Computed values

According to HISS, the (0 1 0) double perovskite Sr2LuNbO6 surface (d_slab = 11.6 Å) has a calculated band gap of 5.2 eV.
At the r2SCAN+rVV10 level, neutral interstitial Au in InAu2Bi [Pm, No. 6] (24-atom simulation cell, with respect to the elemental phases) shows a formation energy of 0.8 eV.
At the HISS level, the (0 1 0) AgGaSTe surface [Cc, No. 9] (d_slab = 12.7 Å) shows an electron affinity of 3.7 eV.
At the HSE06+D3 level, a nanosheet of GeGaSbSe [P3m1, No. 156] (1L) shows a calculated smallest direct gap of 1.288 eV and a hole mass (harmonic mean over directions) of 0.133 m_e.